monoclinic Li2TiCrS4 (space group P2/m, no. 10)
functional: optB86b-vdW
remark: doubtful
magnetic moment: 0.26 μB per atom

SrAcInO4 (space group I4mm)
functional: AM05
theoretical band gap E_g: 2.61 eV

tetragonal TaTi2Ru3 (space group P4/mmm, no. 123)
functional: OFR2
formation energy: -0.63 eV per atom

monoclinic FrAgCu2Se2 (space group C2/m, no. 12), +2% biaxial strain parallel to (010), zero out-of-plane strain
functional: r2SCAN
remark: without LO-TO splitting
highest Γ-point phonon frequency: 323 1/cm

tetragonal Y2MoNbSi2 (space group P-4m2, no. 115)
functional: PET-OMat-S (machine-learned potential)
formation energy: -0.60 eV per atom

CsTlCaBrI3 (space group Imm2)
functional: HSE06
atomic volume: 46.5 Å³ per atom

MgZrRuRh (space group P4mm)
functional: rSCAN
near-Fermi-level density of states (DOS, window half-width ≈ 0.2 eV): 0.402 states/eV per atom
average Fermi velocity: 5.701 10⁵ m/s

triclinic CsLiSnBr5Cl (space group P1, no. 1)
functional: PBEsol
electron effective mass m*: 0.81 mₑ